Simulation summary

We ran r2SCAN meta-GGA on MgIn5Ga2 (I4/mmm) and found that its bare intraband plasma frequency ħω_p is 8.93 eV, its unscreened plasma energy (minimum over polarisation directions) is 8.62 eV, its lowest plasmon energy is 11.62 eV, its negative of the ratio of the real to the imaginary part of the permittivity at 633 nm is 2.1, its total solar absorptance of an opaque surface is 10 % and its luminous transmittance of a 10 nm thick film is 14 %.
When Ag3InBr8 (C2/m) is calculated with r2SCAN+rVV10, the average volume of silver atoms by Bader partitioning is 18.5 Å3, the average volume of indium atoms by Bader partitioning is 15.2 Å3 and the average volume of bromine atoms by Bader partitioning is 32.7 Å3.
We ran r2SCAN+rVV10 on TiV2S6 (C2/m) and found that its nearest-neighbour bond length d(V–S) is 2.32 Å and its nearest-neighbour bond length d(Ti–S) is 2.39 Å.
We ran r2SCAN meta-GGA on Ti3PSe3 (I4_132) and found that its Im ε_inter at ħω = 0.5 eV is 63, its Im ε_inter at ħω = 0.75 eV is 37, its Im ε_inter at ħω = 1 eV is 27, its Im ε_inter at ħω = 1.25 eV is 19, its Im ε_inter at ħω = 1.5 eV is 17 and its Im ε_inter at ħω = 2 eV is 11.
We ran r2SCAN meta-GGA on Nb3O5 (Cc) and found that its second-order elastic constant C11 is 215 GPa, its second-order elastic constant C12 is 120 GPa, its second-order elastic constant C13 is 130 GPa, its second-order elastic constant C22 is 267 GPa, its second-order elastic constant C23 is 115 GPa and its second-order elastic constant C33 is 301 GPa.
When Zr6Ti12O (R-3m) is calculated with r2SCAN meta-GGA, the volume per atom is 18.5 Å³/atom.
We ran r2SCAN+rVV10 on CsAgPb2Br6 (R3) and found that its calculated VBM–CBM gap is 2.83 eV.
When K2NiCl2F2 (C2/m) is calculated with r2SCAN+U shifted to the HSE06 gap, the direct absorption edge (α = 1 μm⁻¹) is 5.36 eV, the calculated absorption onset relative to the band gap is 0.44 eV, the direct absorption edge (α = 10 μm⁻¹) is 5.54 eV, the direct contribution to the absorption coefficient at 589 nm is 0.00 per μm and the maximum theoretical PV efficiency for a 0.5-micrometer-thick absorber (direct absorption only) is 0.0 %.
We ran r2SCAN+rVV10 on Cs5AgBi2 (R-3m) and found that its electron effective mass is 0.20 m0.
We ran r2SCAN meta-GGA on Ba2PaWO6 (Fm-3m) and found that its asymptotic Curie temperature is -364 K.
We ran r2SCAN meta-GGA on AgGeBO4 (I-4) and found that its ab-plane hole mass is 3.0 m0 and its m*_h,∥c is 9.1 m0.
We ran r2SCAN meta-GGA on Ta5Mn4Pd (P4/mmm) and found that its reflectance at 450 nm is 57 %, its reflectance at 550 nm is 57 %, its reflectance at 633 nm is 55 % and its reflectance at 650 nm is 55 %.